GGA-PBEsol gives the (11-20) surface plane of Hf2S (P6_3/mmc) (6.7 Å film) a surface energy of 2.0 J/m2. GGA-PBEsol gives the (010) surface plane of NiV2O6 (Amm2) (5.3 Å film) a surface energy of 0.3 J/m2. optB88-vdW predicts that the (110) surface plane of RuPdP (F-43m) (5.9 Å film) has a surface energy of 1.7 J/m2. MACE-MPA-0 (machine-learned potential) predicts that the (11-20) surface plane of Ca2H3Br (P-3m1) (11.6 Å film) has a surface energy of 0.5 J/m2.